Formula; System; Functional; Mean atomic charge of Zr from Bader analysis [e]; Mean atomic charge of O from Bader analysis [e]
antipolar orthorhombic (Pbca) ZrO2; clamped to the polar phase's (001) plane at +2% biaxial strain, in its own lowest orientation; r2SCAN+rVV10; 2.69; -1.34